Compound  Symmetry  System  Functional  Remark  Result
CH3CH(CH3)NCHCNC(CH3)CH3(ads) → CH3CH(CH3)NCHCNC(CH2)CH3(ads) + H(ads) on Si-terminated NiSi2(111)  -  -  optB88-vdW//rev-vdW-DF2  not checked against measurements  reaction energy (each species adsorbed separately) -0.14 eV
Si replacing Al at the 180° (21-30) DW in wurtzite-phase AlN  -  IDB* with kinks 2.5 u.c. apart, migration step = shift of the existing kinks, q = +1, A_wall = 123 Å² per defect  LDA on r2SCAN+rVV10 geometries  not checked against measurements  barrier for the same area of wall without the defect 1.448 eV
monoclinic BaRh2Si2  P21/c, #14  structure optimized with r2SCAN, axes chosen so that a > c > b  r2SCAN + spin-orbit coupling + Boltzmann transport with a constant mean free path  not checked against measurements  transverse orbital magnetoresistance Δρ/ρ (averaged over three axes, with field times mean free path at 100 T nm) 2.4 %; transverse orbital magnetoresistance Δρ/ρ (averaged over three axes, with field times mean free path at 1000 T nm) 70 %; longitudinal orbital magnetoresistance Δρ/ρ (averaged over three axes, with field times mean free path at 100 T nm) 0.90 %; longitudinal orbital magnetoresistance Δρ/ρ (averaged over three axes, with field times mean free path at 1000 T nm) 18 %
decomposition of chemisorbed or physisorbed CCHCHCHC to surface-bound CCHCHCC and H on Al/Ir-terminated IrAl(110)  -  -  r2SCAN+rVV10//rev-vdW-DF2  the same calculation in rev-vdW-DF2 missed its lab check  activation barrier from the adsorbed reactant 1.96 eV
single Ru atom on freestanding 1H-MoS2 monolayer with one S vacancy in the top S layer  -  -  RPBE on r2SCAN+rVV10 geometries  not checked against measurements; assumes that the spin changes freely  barrier to pass through the sheet from where it lands (from above) 4.04 eV; barrier to pass through the sheet from where it lands (from below) 2.42 eV
O interstitial in 2:1:2 (In:Ga:Zn) amorphous In-Ga-Zn oxide  -  site forming a peroxide in charge state 0, one O bonded to Zn (1.95 Å) and In (2.14 Å), the other to two In (2.17 and 2.34 Å)  DD-PBE0  a learned potential made the glass; not checked against measurements, and a related check on crystals missed; a single hole may be bound too weakly; one site in one model  transition level below conduction band (0/-1) 0.45 eV; transition level below conduction band (-1/-2) 1.39 eV; transition level above valence band (0/-1) 2.77 eV; transition level above valence band (-1/-2) 1.83 eV
Cu in place of one Ru atom 4.2 Å below the Ru(0001) surface  -  -  BEEF-vdW on rescaled rev-vdW-DF2 geometries  the same calculation in rev-vdW-DF2 missed its lab check on pure metals  substitution energy (Cu taken from solid Cu, Ru returned to solid Ru) 0.80 eV
dissociative electron capture by gaseous HOF to give OH⁻ and atomic fluorine  -  -  PBE0-D3(BJ)//ωB97X-D3(BJ)  not checked against measurements  thermochemical threshold energy at 0 K 0.36 eV